DFT results

Sr on Sn's site in rutile SnO2 (P42/mnm) (in the growth that favours it most, with chemical potentials relative to the elements of -5.67 eV for Sr and -3.41 eV for Sn) was studied in r2SCAN with HSE06 band edges (remark: not checked against measurements), where its formation energy in the 0 charge state with the Fermi level at the valence band maximum equals 6.72 eV and its formation energy in the -2 charge state with the Fermi level at the valence band maximum equals 8.49 eV. the aqueous equilibrium C6H20N4²⁺ ⇌ C6H19N4⁺ + H⁺ (ligand, in any protonation state: triethylenetetramine) was studied in LC-ωPBE-D3(BJ)/SMD//B3LYP-D4 with no outer waters and a literature proton hydration energy (remark: the same calculation in ωB97M-V/SMD missed its lab check; the method's mean absolute error on like measurements is 3.8 log units), where its acid ionization constant (pK_a) at 25 °C equals 9.9.